First-principles data

Ba2Au2Sn [Immm, #71], (100) surface, slab thickness = 7.1 Å by HSEsol (remark: doubtful) -> near-Fermi-level density of states (DOS, window half-width ≈ 0.2 eV) 0.405 states/eV per atom
Co2PtNi3Al6, (100) film, about 12 Å thick ({102} on the underlying tetragonal axes), with Ru for the outermost Co by HSE12 -> near-Fermi-level density of states (DOS, window half-width ≈ 0.2 eV) 0.218 states/eV per atom, spin polarization near the Fermi level 17.10 %, maximum atom-resolved spin moment 1.472 μ_B
TaMoSi [Ima2, #46], (010) surface, slab thickness = 9.0 Å by HISS -> near-Fermi-level density of states (DOS, window half-width ≈ 0.2 eV) 0.682 states/eV per atom
SnZn2Sb2 [I4cm] by HISS (remark: doubtful) -> near-Fermi-level density of states (DOS, window half-width ≈ 0.2 eV) 0.163 states/eV per atom
UBi2 [P4/nmm, #129], (100) surface, slab thickness = 8.8 Å by LDA (remark: not the ground state) -> near-Fermi-level density of states (DOS, window half-width ≈ 0.2 eV) 3.271 states/eV per atom, spin polarization near the Fermi level 79.63 %, maximum atom-resolved spin moment 2.277 μ_B
NbS2 [P-6m2, #187], freestanding sheet, 2 layers thick by HSEsol -> near-Fermi-level density of states (DOS, window half-width ≈ 0.2 eV) 0.743 states/eV per atom
CaLaPdAu, thin film exposing the (110) face, thickness: approx. 10 Å by r2SCAN -> near-Fermi-level density of states (DOS, window half-width ≈ 0.2 eV) 0.774 states/eV per atom
Ti2TaRh3 [P4/mmm, #123] by PBEsol -> near-Fermi-level density of states (DOS, window half-width ≈ 0.2 eV) 0.987 states/eV per atom, Hill-averaged shear modulus G_H 69.73 GPa, polycrystalline Young's modulus (Hill) 189.9 GPa, elastic stiffness coefficient c11 350.1 GPa, elastic stiffness coefficient c12 135.1 GPa, elastic stiffness coefficient c13 198.3 GPa
Hf2RuAl3 [P6_3/mmc, #194], (10-10) surface, slab thickness = 9.0 Å by BEEF-vdW -> near-Fermi-level density of states (DOS, window half-width ≈ 0.2 eV) 0.828 states/eV per atom
Sc2NiAl [P4/mmm], (110) surface, 9.1 Å film by LDA -> near-Fermi-level density of states (DOS, window half-width ≈ 0.2 eV) 0.851 states/eV per atom
IrNiO4 [P2/c], (001) surface, 7.5 Å film by PBEsol -> near-Fermi-level density of states (DOS, window half-width ≈ 0.2 eV) 0.658 states/eV per atom, spin polarization near the Fermi level 0.96 %, maximum atom-resolved spin moment 0.292 μ_B
NiAlGe [F-43m, #216], (110) surface, slab thickness = 9.9 Å by HSE06 (remark: doubtful) -> near-Fermi-level density of states (DOS, window half-width ≈ 0.2 eV) 0.236 states/eV per atom
Sr4RhAg2, thin film exposing the (110) face, thickness t ≈ 13 Å (ordered-cell indices) by HSE06 -> near-Fermi-level density of states (DOS, window half-width ≈ 0.2 eV) 0.557 states/eV per atom
WCo3Al2 [P4/mmm, #123], (110) surface, slab thickness = 5.8 Å by HSE06 -> near-Fermi-level density of states (DOS, window half-width ≈ 0.2 eV) 0.481 states/eV per atom
Ti3Cu4Ge2 [P-62m], (10-10) surface, 21.2 Å film by PBEsol -> near-Fermi-level density of states (DOS, window half-width ≈ 0.2 eV) 0.574 states/eV per atom
Ti3Ge [Cmcm, #63], (100) surface, slab thickness = 9.0 Å by LDA -> near-Fermi-level density of states (DOS, window half-width ≈ 0.2 eV) 1.206 states/eV per atom